Computed values

Compound; Symmetry; System; Functional; Remark; Result
niobium carbide; Fm3̄m; interstitial Sb (Sbᵢ); r2SCAN; "not checked against measurements; it pushes an atom of C off its site"; solution energy of Sb relative to bulk Sb 11.44 eV
titanium carbide; Fm3̄m; Na incorporated on the Ti sublattice (NaTi); PBEsol on r²SCAN geometries; not checked against measurements; heat of solution of sodium (references: bulk Na and bulk Ti) 8.06 eV
an extra Ge atom in amorphous La2O3; -; charge +3, Fermi level at mid-gap, mean over cells' lowest sites; HSE06 on r²SCAN geometries; "not checked against measurements; a learned potential made the glass; an electronic state is unsure; the glass settled further in some cells; this method may prefer other sites"; solution energy relative to a free Ge atom -3.74 eV
AlTi₂C; P6₃/mmc; interstitial Pt (Ptᵢ); PBEsol on r²SCAN geometries; not checked against measurements; solution energy of Pt relative to bulk Pt -0.67 eV
niobium nitride; P6̄m2; interstitial Na (Naᵢ); r2SCAN; "not checked against measurements; a structure wasn't relaxed in its final electronic state"; solution energy of Na relative to bulk Na 9.82 eV
single Ag impurity atom in fluorosilicate glass (FSG) (SiOF) with 7% F; -; total cell charge 0, mean over cells of the lowest-energy site; PBEsol on r²SCAN geometries; "not checked against measurements; the glass is a bond-switching model"; "solution energy relative to bulk Ag 2.96 eV; solution energy relative to a free Ag atom -0.13 eV"
excess Mn atom in non-crystalline HfO₂; -; in charge state +2, EF = (E_VBM + E_CBM)/2, averaged over the most favourable site per cell; DD-PBE0 on r²SCAN geometries; "not checked against measurements; a learned potential made the glass; the glass settled further in some cells"; solution energy relative to a free Mn atom -3.90 eV
Ta₄N₃; I4/mmm; Ni incorporated on the Ta sublattice (NiTa), ordered-vacancy NaCl-type structure, most stable of the symmetry-inequivalent sites; PBEsol on r²SCAN geometries; not checked against measurements; heat of solution of nickel (references: bulk Ni and bulk Ta) 1.78 eV
excess Ir atom in non-crystalline GeO₂; -; in charge state +2, EF = (E_VBM + E_CBM)/2, averaged over the most favourable site per cell; HSE06 on r²SCAN geometries; "not checked against measurements; a learned potential made the glass"; solution energy relative to a free Ir atom -3.37 eV
As₂Se₃ glass; -; one H2O molecule, site of lowest insertion energy in one supercell, nearest atom of the unperturbed glass 1.5 Å from its center, tightest contact H–Se 2.37 Å; r²SCAN on r²SCAN+rVV10 geometries; "not checked against measurements; a learned potential made the glass"; E_sol (vs. free gas, < 0 if bound) -0.32 eV
TiSi₂O₆ glass; -; one HCl molecule, site of lowest insertion energy in one supercell, nearest atom of the unperturbed glass 2.75 Å from its center, tightest contact H–O 1.65 Å; r²SCAN on r²SCAN+rVV10 geometries; "not checked against measurements; a learned potential made the glass; bonds of the glass change; for the intact gas, which may also react with the glass"; E_sol (vs. free gas, < 0 if bound) -0.25 eV
vanadium aluminum carbide; P6₃/mmc; bound O–vacancy pair, with the vacancy on the Al site,, O coordinated by 2 Al and 2 V, vacancy formation energy included, O from H₂O releasing H₂, removed Al referenced to elemental Al; PBEsol on rescaled r²SCAN geometries; not checked against measurements; "heat of solution without zero-point correction 2.02 eV; solution energy including r2SCAN zero-point energy 1.81 eV"